Q: What does r2SCAN+rVV10 give for Ag3SbBr2Cl6 (C2/m)?
A: The ΔE(VB1–VB2) is 0.06 eV.

Task: estimate the r²SCAN result for monoclinic Mo<sub>2</sub>Nb<sub>3</sub>Ta<sub>2</sub> (C2/m, #12).
Answer: ħω_p 5.92 eV, root-mean-square Fermi velocity 5.08 ×10⁵ m/s, resistivity–mean free path product (ρλ) 7.75 ×10⁻¹⁶ Ω m², ω<sub>p</sub>,min 5.81 eV, maximum Drude plasma frequency 6.14 eV and best-axis ρλ 7.30 ×10⁻¹⁶ Ω m²

Q: What does r²SCAN give for hexagonal Cu<sub>3</sub>SeS (P6<sub>3</sub>mc, #186)?
A: The NN Cu–S separation is 2.22 angstrom and the NN Cu–Se separation is 2.45 angstrom.

Q: What does r²SCAN give for Mg2Ti (P-3m1)?
A: The formation energy is 0.06 eV per atom.

Task: estimate the r2SCAN+U result for monoclinic VSrF<sub>4</sub> (C2/c, #15).
Answer: bulk modulus divided by modulus of rigidity 2.35, v<sub>l</sub> 5.19 km s⁻¹, sound velocity v<sub>T</sub> (shear mode) 2.70 km s⁻¹, mean acoustic wave velocity 3.02 km s⁻¹, Debye temperature 369 K and theoretical minimum κ<sub>L</sub> 0.99 W/m-K

Task: estimate the HSE result for monoclinic AcTlGeS<sub>4</sub> (P2<sub>1</sub>/m, #11).
Answer: calculated E<sub>gap</sub> 2.95 eV

Task: estimate the r²SCAN result for rhombohedral Ru<sub>3</sub>Fe<sub>3</sub>V<sub>2</sub> (R3m, #160).
Answer: logarithmic volume derivative of the magnetic moment 1.41 and bulk modulus (K) 228 GPa

Task: estimate the r2SCAN+rVV10 result for K2Tl2Te2Se (C2/m).
Answer: atomic volume 37.5 Å³ per atom

Q: What does r²SCAN give for Ni3PtGa3Al (R3)?
A: The σ<sub>abs</sub>/V for a small spherical nanoparticle in water at λ = 400–700 nm is 13 μm²/μm³ and the σ<sub>abs</sub>/V for a small spherical nanoparticle in water at λ = 700–1350 nm is 5.0 μm²/μm³.

Task: estimate the r²SCAN result for tetragonal PtFe<sub>2</sub>Cr (I4/mmm, #139).
Answer: electronic density of states at the Fermi level N(E<sub>F</sub>) 0.52 per eV per atom

Task: estimate the r²SCAN result for tetragonal MnNaP (P4/nmm, #129).
Answer: spacing between the uppermost valence band and the next one of like spin 0.00 eV

Task: estimate the r2SCAN+U result for monoclinic Ti<sub>20</sub>Ba<sub>3</sub>O<sub>40</sub> (C2/m, #12).
Answer: opposite-spin valence band edge below the VBM 0.07 eV and CBM offset between the two spin channels 0.02 eV

Task: estimate the r²SCAN result for Ca2SiS4 (Fddd).
Answer: atomic volume 24.2 Å³ per atom

Task: estimate the r²SCAN result for Ni5CuZn4 (P4/mmm).
Answer: electronic density of states at the Fermi level N(E<sub>F</sub>) 0.44 per eV per atom

Q: What does r²SCAN give for monoclinic Al<sub>2</sub>Ga<sub>2</sub>GeO<sub>8</sub> (C2/m, #12)?
A: The bulk modulus divided by modulus of rigidity is 1.85, the v<sub>l</sub> is 7.97 km s⁻¹, the sound velocity v<sub>T</sub> (shear mode) is 4.47 km s⁻¹, the mean acoustic wave velocity is 4.97 km s⁻¹, the Debye temperature is 681 K and the theoretical minimum κ<sub>L</sub> is 2.0 W/m-K.

Q: What does r²SCAN give for monoclinic In<sub>3</sub>O<sub>4</sub>F (Cc, #9)?
A: The EFG V<sub>zz</sub> (F) is -7.99 ×10²¹ V/m² and the EFG asymmetry (F) is 0.67.

Task: estimate the r2SCAN+rVV10 result for monoclinic PdF<sub>5</sub> (C2/c, #15).
Answer: atomic volume 12.1 Å³ per atom

Task: estimate the r²SCAN result for K4Pb9 (P21/m).
Answer: ΔE(VB1–VB2) 0.24 eV

Q: What does r²SCAN give for Ba2IrPtAl4 (Amm2)?
A: The mean Bader effective charge Q<sub>B</sub> of Ba is 1.19 e, the mean Bader effective charge Q<sub>B</sub> of Ir is -4.12 e, the mean Bader effective charge Q<sub>B</sub> of Pt is -3.68 e and the mean Bader effective charge Q<sub>B</sub> of Al is 1.36 e.

Q: What does r²SCAN give for orthorhombic MoV<sub>2</sub>Ge<sub>6</sub> (C222, #21)?
A: The number of 4p electrons per germanium atom in filled states is 2.7 and the band center ε_4p − E<sub>F</sub> of occupied Ge states is -4.45 eV.

Q: What does r²SCAN give for FeCo5Ga6 (Immm)?
A: The electronic density of states at the Fermi level N(E<sub>F</sub>) is 0.30 per eV per atom.

Q: What does r²SCAN give for monoclinic PuAgSr<sub>2</sub>O<sub>6</sub> (C2/m, #12)?
A: The NN Pu–O separation is 1.99 angstrom, the NN Ag–O separation is 2.32 angstrom and the NN Sr–O separation is 2.48 angstrom.

Task: estimate the HSE result for monoclinic Ge<sub>3</sub>S<sub>2</sub>Cl<sub>2</sub> (C2/m, #12).
Answer: calculated E<sub>gap</sub> 1.44 eV

Task: estimate the r²SCAN result for rhombohedral CsEuSe<sub>2</sub>O<sub>8</sub> (R-3, #148).
Answer: formation energy -1.54 eV per atom